the study of a defect (r2SCAN, against HSE06's band edges) run on M-fergusonite LuNbO₄, Cr at the Lu position finished: energy of formation of the defect with the Fermi energy at the gap centre, in the growth limit that favours it = 1.33 eV
the study of a defect (r2SCAN+rVV10, against HSE06's band edges) run on RbNa₂Bi [Pmmn], interstitial Al atom finished: energy of formation of the defect with the Fermi energy at the gap centre, in the growth limit that favours it = 1.01 eV, interstitial E_f at EF = Eg/2 (elemental chemical potential) = 1.01 eV
the study of a defect (r2SCAN, against HSE06's band edges) run on monoclinic ZnP₂, Li at the Zn position finished: energy of formation of the defect with the Fermi energy at the gap centre, in the growth limit that favours it = 0.34 eV
the study of a defect (r2SCAN, against HSE06's band edges) run on triclinic La₂W₂O₉, interstitial Cu atom finished: energy of formation of the defect with the Fermi energy at the gap centre, in the growth limit that favours it = 0.07 eV, interstitial E_f at EF = Eg/2 (elemental chemical potential) = 0.07 eV
the study of a defect (r2SCAN+rVV10, against HSE06's band edges, with one trapped carrier's self-interaction removed) run on ordered Cd₀.₈Zn₀.₂Te [R3m], Cd monovacancy finished: energy of formation of the defect with the Fermi energy at the gap centre, in the growth limit that favours it = 0.90 eV
the study of a defect (r2SCAN, against HSE06's band edges) run on pseudowollastonite-type SrGeO3 [C2/c], interstitial F finished: energy of formation of the defect with the Fermi energy at the gap centre, in the growth limit that favours it = 1.11 eV, interstitial E_f at EF = Eg/2 (elemental chemical potential) = -2.25 eV
the study of a defect (r2SCAN+rVV10, against HSE06's band edges) run on Hg₄BeSe₅ [I-4], interstitial F atom finished: energy of formation of the defect with the Fermi energy at the gap centre, in the growth limit that favours it = 1.96 eV, interstitial E_f at EF = Eg/2 (elemental chemical potential) = -2.39 eV
the study of a defect (r2SCAN, against HSE06's band edges, with one trapped carrier's self-interaction removed) run on TeSeO₄ [Ima2], As at the Se position finished: energy of formation of the defect with the Fermi energy at the gap centre, in the growth limit that favours it = 0.02 eV
the study of a defect (r2SCAN, against HSE06's band edges) run on 10H-SiC [P3m1], interstitial Zn atom finished: energy of formation of the defect with the Fermi energy at the gap centre, in the growth limit that favours it = 6.15 eV, interstitial E_f at EF = Eg/2 (elemental chemical potential) = 6.15 eV
the study of a defect (r2SCAN, against HSE06's band edges) run on B3 BeTe, P at the Te position finished: energy of formation of the defect with the Fermi energy at the gap centre, in the growth limit that favours it = 0.05 eV
the study of a defect (r2SCAN, against HSE06's band edges) run on YSc₃O₆ [Ia-3], Co at the Y position finished: energy of formation of the defect with the Fermi energy at the gap centre, in the growth limit that favours it = 0.63 eV
the study of a defect (r2SCAN, against HSE06's band edges) run on chalcopyrite MgGeP₂, Cr at the Ge position finished: energy of formation of the defect with the Fermi energy at the gap centre, in the growth limit that favours it = 1.55 eV